DFT results

Task: estimate the DFT-PBEsol result for Ti₃GeO₈ in No. 3.
Answer: mean nearest-neighbour (NN) distance of germanium for a coordination number of 6 1.910 angstrom and mean nearest-neighbour (NN) distance of titanium for a coordination number of 6 1.966 angstrom

Q: What does DFT-PBE give for SnGeSi₆O₁₆ in No. 12?
A: The mean nearest-neighbour (NN) distance of germanium for a coordination number of 6 is 1.908 angstrom and the mean nearest-neighbour (NN) distance of tin for a coordination number of 6 is 2.016 angstrom.